formula	space group	case	theory	remark	result
NSTa2	Amm2	-	DFT (PBEsol)	-	mass density 12.31 g cm⁻³; mean nearest-neighbor separation 2.161 Å; a-axis lattice constant 5.935 Å; b-axis length 9.159 Å; length of lattice vector c 6.076 Å
TlBiTe2	R-3m	-	TPSS	doubtful: it includes the strain energy of another functional's geometry	E_form -0.31 eV atom⁻¹
ZrSi3C2Ge2	P3m1	-	rev-vdW-DF2	-	E_form 0.07 eV atom⁻¹
rhombohedral In2O3	-	(0001) biaxial strain, ε = -1.6%	DFT (PBEsol)	-	energy relative to the unstrained structure 6.773 meV per atom; mean biaxial stress (tension positive) -5.054 GPa